DFT results

At the PBEsol level, In4Ga2P3As3 (P3m1) (at 2 GPa) shows a lowest optical phonon at the zone centre (negative if imaginary) of 29.30 cm⁻¹.
At the SCAN+rVV10 level, ZnPb2Br5Cl (Cm) shows a calculated smallest direct gap of 3.471 eV.
According to r2SCAN, skutterudite iridium triantimonide (remark: without LO-TO splitting) has a highest zone-center phonon of 210 cm-1.
According to AM05, TaNb2N5 (Cmc21) (remark: doubtful: it includes the strain energy of another functional's geometry) has an energy of mixing from Ta3N5 and Nb3N5 in the Cmcm structure of 1.564 meV/atom.
At the r2SCAN0 level, Ba2AsI (R-3m) shows a calculated smallest direct gap of 2.706 eV.
At the SG4 level, LaY3O6 (R3) shows a mean electronic relative permittivity of 4.347, a long-wavelength refractive index (mean over directions) of 2.085 and a birefringence (extraordinary less ordinary index) of -0.056.
According to PBEsol+DMFT, T′-phase lanthanum copper oxide (+1% biaxial strain in the (110) plane) (remark: doubtful: the run may have ended in a false, metastable or unconverged electronic or spin state) has a largest lasting moment of a d shell in the paramagnet of 0.143 μB, a largest instantaneous moment of a d shell of 0.720 μB and a mass enhancement of the quasiparticles of 1.406.
At the r2SCAN+rVV10 level, ScMnCo4 (F-43m) shows a density of states within about 0.4 eV of the Fermi level of 0.795 states/eV per atom, a spin polarisation near the Fermi level of -64.21 % and a largest spin moment on one atom of 3.848 μB.
At the r2SCAN level, BaTl2As2 (R-3m) shows a volume of 32.1 Å³/atom.
At the r2SCAN level, IrPt3 (Pm-3m) (remark: doubtful) shows a mean Fermi velocity of 3.707 10⁵ m/s.
At the rVV10 level, Hf2TiTe6 (P-3m1) (+2% biaxial strain in the (0001) plane, other dimensions held) (remark: doubtful) shows an energy relative to the unstrained cell of 7.085 meV/atom.
At the SCAN level, NbNiSi (P4/nmm) shows a density of states within about 0.2 eV of the Fermi level of 0.775 states/eV per atom.
At the vdW-DF2 level, YPt2Sn (Fm-3m) shows a volume of 22.1 Å³/atom.
According to BEEF-vdW, AlRu (P21/m) (on the lattice of AlCu) (remark: doubtful: a control may not isolate what it is meant to, or may not be quite as described) has a density of states within about 0.4 eV of the Fermi level of 0.794 states/eV per atom.
At the r2SCAN level, CdLaZnIn2 (I4mm) shows a resistivity times mean free path, ρλ (along c) of 43.60 10⁻¹⁶ Ω m².
According to BEEF-vdW, AcSCl (F-43m) (+0.5% biaxial strain in the (111) plane) (remark: without LO-TO splitting) has a highest zone-center phonon of 213 cm-1.
According to r2SCAN, Mg4HgZnO6 (P-3m1) has an onset of strong absorption (10 per μm) of 2.469 eV, a reflectance at 589 nm of 16.94 %, a refractive index at 589 nm of 2.364, an extinction coefficient at 589 nm of 0.260, a refractive index at 193 nm of 2.011 and an extinction coefficient at 193 nm of 0.522.
According to PET-OMat-S (machine-learned potential), HfV5Sn2 (P-4m2) (remark: without LO-TO splitting) has a highest zone-center phonon of 291 cm-1.
At the Stillinger-Weber (force field) level, CdHg2Te2Se (Cmc21) shows an elastic Debye temperature of 164.9 K.
According to LDA, YZr2Rh3 (P4/mmm) has a density of states within about 0.4 eV of the Fermi level of 0.809 states/eV per atom.
At the BEEF-vdW level, WTi3C4 (P-6m2) shows a density of states within about 0.2 eV of the Fermi level of 0.926 states/eV per atom.
At the HSE06 level, HfPdAgAl (F-43m) shows a density of states within about 0.2 eV of the Fermi level of 0.290 states/eV per atom and a mean Fermi velocity of 6.512 10⁵ m/s.
At the r2SCAN+SOC level, Ba2Br5 (Ibam) (-2.25% biaxial strain in the (001) plane) shows a density of states within about 0.4 eV of the Fermi level of 0.252 states/eV per atom.
At the PET-OMAD-S (machine-learned potential) level, B2AsBi (P-4m2) shows a bulk modulus of 101 GPa.
At the HSE06 level, LaYAuPd (F-43m) (remark: doubtful: it includes the strain energy of another functional's geometry) shows a formation energy of -0.86 eV/atom.
At the r2SCAN level, MgHg6Se5Te2 (R3m) (-2.4% biaxial strain in the (0001) plane, other dimensions held) shows a lowest optical phonon at the zone centre (negative if imaginary) of 10.40 cm⁻¹.
According to r2SCAN, SnGe2Si5 (P-42m) (+2% uniaxial strain along [001]) has a volume of 22.6 Å³/atom.
At the rVV10 level, VS2IBr (P-1) (on the lattice of NbS2IBr) shows a lowest optical phonon at the zone centre (negative if imaginary) of 55.33 cm⁻¹.
According to HSE06, LaInF6 (Fm-3m) has a density of 3.568 g/cm³, a mean distance to the nearest neighbour of 2.112 Å, a lattice constant a of 8.813 Å and a mean distance from the In site to its 6 nearest neighbours of 2.082 Å.
At the PBEsol level, SrCuAs (P63/mmc) shows a lowest optical phonon at the zone centre (negative if imaginary) of 79.89 cm⁻¹.
According to HSE06, Mo2WAl (Fm-3m) has a lowest optical phonon at the zone centre (negative if imaginary) of 158.7 cm⁻¹.
At the PBEsol level, Ti6Nb3NiPd2 (Cmmm) (+3.38% shear strain between [100] and [001]) shows a lowest optical phonon at the zone centre (negative if imaginary) of 81.56 cm⁻¹.